Formula  Symmetry  Theory  Remark  Energy given off on taking up solid Mg [eV per Mg atom]
YIrZn  P-62m  r²SCAN  the crystal is unstable  0.22